DFT results

formula  case  theory  remark  O K-edge absorption onset at a cross section of 0.25 Mb [eV]  O K-edge XAS centroid (528–548 eV) [eV]  O K-edge XANES peak energy (peak 1 of 3) [eV]  O K-edge photoabsorption peak location (no. 2 of 3) [eV]  O K-edge XANES peak position (peak 3 of 3) [eV]
amorphous InGaZnO4 (cooled at 3 K/ps)  O atom (neighbours Ga at 1.87 Å (which has 5 O), Ga at 1.89 Å (4 O), Zn at 2.00 Å (4 O), In at 2.24 Å (6 O)), defect-free, quenched sample 8, 1 eV broadening, energy scale calibrated to ZnO's measured peak  r²SCAN with half a core hole  such values missed their lab check; a learned potential made the glass  533.08  539.34  535.2  537.9  543.8